r²SCAN gives an O atom (bonded to 1 In and 3 Ga; 3.68 Å from the defect) at an O vacancy holding one H (charge -1; as H on metal; the missing O was bonded to 1 In, 1 Ga and 1 Zn; nearest metals Zn at 1.5 Å, Ga at 2.0 Å, In at 2.8 Å, In at 3.2 Å and Ga at 3.3 Å) in a-InGaZnO₄ (cooling rate 270 K/ps) (remark: not checked against measurements; a learned potential made the glass; it may ionize in a larger cell; metals trap two of the electrons, and in HSE06 such forms are almost never as stable as charge +1; without the cell's charged background, about 0.2 eV higher per unit of positive charge; with the core hole its sign may differ) an initial-state oxygen 1s core-electron binding energy minus its mean value in the film without defects of -0.14 eV and a defect-induced initial-state shift in the O 1s binding energy of the same atom of 0.13 eV.